First-principles data

According to HSE06+BSE, SrMgPCl [P3m1] has an electron–hole binding energy of the lowest direct excitonic state of 0.370 eV and a BSE refractive index at 589 nm of 2.607.
According to G0W0+BSE, Ag2PbCdCl6 [R3] has an electron–hole binding energy of the lowest direct excitonic state of 0.815 eV, a lowest dipole-allowed exciton energy of 4.064 eV and a BSE refractive index at 589 nm of 2.033.
At the G0W0+BSE level, KB3S5 [P1] (-1.2% uniaxial strain along [010]) shows an electron–hole binding energy of the lowest direct excitonic state of 0.978 eV, a lowest dipole-allowed exciton energy of 3.716 eV and a BSE refractive index at 589 nm of 2.106.
At the HSE06+BSE level, fergusonite yttrium orthotantalate [C2/c] shows an electron–hole binding energy of the lowest direct excitonic state of 0.867 eV, a lowest dipole-allowed exciton energy of 5.319 eV and a BSE refractive index at 589 nm of 2.159.
According to HSE06+BSE, CaCdF4 [I41/amd] (on the lattice of CaZnF4) has an electron–hole binding energy of the lowest direct excitonic state of 1.058 eV and a BSE refractive index at 589 nm of 1.591.
At the HSE06+BSE level, Ge2O3 [R-3] shows an electron–hole binding energy of the lowest direct excitonic state of 0.580 eV, a lowest dipole-allowed exciton energy of 3.965 eV and a BSE refractive index at 589 nm of 2.209.
According to HSE06+BSE, AlCrO2Cl2 [Pmm2] has an electron–hole binding energy of the lowest direct excitonic state of 2.631 eV and a lowest dipole-allowed exciton energy of 3.291 eV.
According to HSE06+BSE, KZrPO5 [C2/c] has an electron–hole binding energy of the lowest direct excitonic state of 1.558 eV, a lowest dipole-allowed exciton energy of 4.532 eV and a BSE refractive index at 589 nm of 1.881.
At the HSE06+BSE level, LiO [P-6m2] (+4.5% shear strain between [0001] and [11-20]) shows an electron–hole binding energy of the lowest direct excitonic state of 2.574 eV.
According to G0W0+BSE, MgS2 [Pa-3] (+1% biaxial strain in the (001) plane) has an electron–hole binding energy of the lowest direct excitonic state of 0.636 eV.
According to HSE06+BSE, Fr2HfF6 [P-3m1] has an electron–hole binding energy of the lowest direct excitonic state of 2.447 eV, a lowest dipole-allowed exciton energy of 6.896 eV and a BSE refractive index at 589 nm of 1.632.
According to HSE06+BSE, PbTiF6 [Fm-3m] has an electron–hole binding energy of the lowest direct excitonic state of 2.188 eV, a lowest dipole-allowed exciton energy of 4.325 eV and a BSE refractive index at 589 nm of 1.704.
According to HSE06+BSE, TiSnO4 [I-4m2] (+1.5% biaxial strain in the (001) plane) has an electron–hole binding energy of the lowest direct excitonic state of 0.742 eV, a lowest dipole-allowed exciton energy of 3.469 eV and a BSE refractive index at 589 nm of 2.302.
According to HSE06+BSE, BeHF [I212121] (-3% biaxial strain in the (100) plane) has an electron–hole binding energy of the lowest direct excitonic state of 1.681 eV, a lowest dipole-allowed exciton energy of 6.471 eV and a BSE refractive index at 589 nm of 1.580.
At the HSE06+BSE level, KGeTaO5 [C2/c] shows an electron–hole binding energy of the lowest direct excitonic state of 0.927 eV, a lowest dipole-allowed exciton energy of 4.419 eV and a BSE refractive index at 589 nm of 2.019.
At the G0W0+BSE level, AgBO2 [I-42d] shows an electron–hole binding energy of the lowest direct excitonic state of 0.451 eV and a BSE refractive index at 589 nm of 2.067.
According to G0W0+BSE, dibarium germanate (Ba2GeO4) [I4/mmm] has an electron–hole binding energy of the lowest direct excitonic state of 0.555 eV, a lowest dipole-allowed exciton energy of 4.074 eV and a BSE refractive index at 589 nm of 2.115. As measured, Ba2GeO4 (orthorhombic, Pnma) has a refractive index of 1.83 (at 589 nm, least principal value).
At the HSE06+BSE level, CsK2YNb2O8 [P-3m1] shows an electron–hole binding energy of the lowest direct excitonic state of 1.697 eV, a lowest dipole-allowed exciton energy of 4.404 eV and a BSE refractive index at 589 nm of 1.883.
At the HSE06+BSE level, BeO [P42/mnm] (at 10 GPa) shows an electron–hole binding energy of the lowest direct excitonic state of 0.760 eV and a BSE refractive index at 589 nm of 1.752. Measurements on BeO (hexagonal, P63mc) at ambient pressure find a refractive index of 1.719 (293 K). Measurements on BeO (wurtzite, P63mc) at ambient pressure find an exciton binding energy of 175 meV.
According to HSE06+BSE, Hf2GeSiO8 [Cmm2] has an electron–hole binding energy of the lowest direct excitonic state of 0.571 eV and a BSE refractive index at 589 nm of 2.042.
At the HSE06+BSE level, Lu2Si2O7 [Fd-3m] (remark: doubtful) shows an electron–hole binding energy of the lowest direct excitonic state of 1.045 eV, a lowest dipole-allowed exciton energy of 6.276 eV and a BSE refractive index at 589 nm of 1.997. Measurements on Lu2Si2O7 (C2/m) find a refractive index of 1.74 (Ce-doped).
According to HSE06+BSE, AgSnGaF6 [P3] (-3% biaxial strain in the (0001) plane) has an electron–hole binding energy of the lowest direct excitonic state of 2.298 eV, a lowest dipole-allowed exciton energy of 4.560 eV and a BSE refractive index at 589 nm of 1.875.
At the HSE06+BSE level, HfZr2O6 [Cm] shows an electron–hole binding energy of the lowest direct excitonic state of 0.848 eV and a BSE refractive index at 589 nm of 2.082.
At the HSE06+BSE level, yttrium oxytelluride (Y2O2Te) [I4/mmm] (+0.8% biaxial strain in the (110) plane) shows an electron–hole binding energy of the lowest direct excitonic state of 0.370 eV, a lowest dipole-allowed exciton energy of 2.638 eV and a BSE refractive index at 589 nm of 2.995.